First-principles data

PBEsol run on BaTiO₃ (perovskite), (001) film at +1% biaxial strain, space group Amm2, pseudocubic axes a ≤ b, single domain at 0 K and fixed strain (remark: the same calculation in r2SCAN+rVV10 missed its lab check; a very soft mode makes the permittivity uncertain normal to the film; functionals disagree over twofold along one direction; the cell is polar, so this may be a frozen ferroelectric's response) finished: lowest principal static dielectric constant = 27.4, intermediate principal value of the static permittivity tensor = 45.7, max. principal static k-value = 950
r²SCAN+rVV10 run on amorphous SiO₂ slab with 4.1 Si-bound CH₃ groups per nm² of surface, etch step (*O)3Si(CH3) + HCl(g) → (*O)2SiCl(CH3) + *OH (HCl breaking the Si-O back bond), surface Si with pre-reaction bonds to O of 1.61, 1.64 and 1.66 Å and to C of 1.84 Å, of which the 1.66 Å one breaks, lateral cell area 1.45 nm² (remark: one patch of a glass that a learned potential made; one site of one small amorphous model) finished: pre-reaction highest occupied energy level of the slab with respect to vacuum = -7.25 eV, slab LUMO energy vs. vacuum before the reaction step = -1.11 eV, Δμ⊥ per cell (initial surface → TS, outward positive) = -0.30 e Å
rev-vdW-DF2//r²SCAN+rVV10 run on bare Mo(110), reaction MoCl5 → MoCl4* + Cl* at a full inhibitor layer of p-toluidine (bound by toluidine → C7H8N* + ½ H2; 2.0 per nm²), less one molecule per cell,, 1.54 nm² cell (remark: not checked against measurements; other bonds change too) finished: reaction energy from the separated reactants to the adsorbed products = -7.21 eV
rev-vdW-DF2 run on gaseous CH8BN (SMILES [BH3-][NH2+]C), from the crystal with space group Pnma, 4 formula units per primitive cell finished: permanent electric dipole moment (μ) = 5.29 D, smallest harmonic vibrational wavenumber ν̃_min = 177 cm⁻¹, mean B-N bond length = 1.634 Å
rev-vdW-DF2 run on HCHO adsorption complex on clean Cu(111), non-dissociative adsorption, θ = 1.14 nm⁻² finished: shortest bond from adsorbate C to surface Cu = 2.08 Å
rev-vdW-DF2 run on CsCl-type ZrZn finished: top of the phonon spectrum, neglecting LO/TO splitting = 242 cm⁻¹, zero-point vibrational energy = 0.027 eV atom⁻¹, lattice vibrational entropy at T = 298 K per mol of formula units = 72.6 J/(mol K)
transition-state theory on r²SCAN+rVV10 run on amorphous MoO3 with 4.1 OH per nm² (a model of molybdenum's native oxide), MoCl5 adsorbed on a full inhibitor layer of butanethiol (bound by BuSH + OH* → C4H9S* + H2O; 4.1 per nm²), 1.46 nm² cell, gas at 10 Pa (remark: not checked against measurements; one patch of a glass that a learned potential made; with estimated vibrations) finished: log10 of the equilibrium fractional coverage by the intact molecule at 400 °C, ignoring reactions = -8.0
HSE06 + transition-state theory with r²SCAN prefactors run on oxygen vacancy in amorphous indium–gallium–zinc oxide (In:Ga:Zn atomic ratio 4:2:3), structure 6, 168 atoms per cell (remark: a learned potential made the glass; not checked against measurements; corrected for the glass's own relaxation) finished: log₁₀(D / cm² s⁻¹) in charge state +2 at 100 °C = -17.6, log₁₀(D / cm² s⁻¹) in charge state +2 at 200 °C = -13.9, log₁₀(D / cm² s⁻¹) in charge state +2 at 300 °C = -11.7, log₁₀(D / cm² s⁻¹) in charge state +2 at 400 °C = -10.2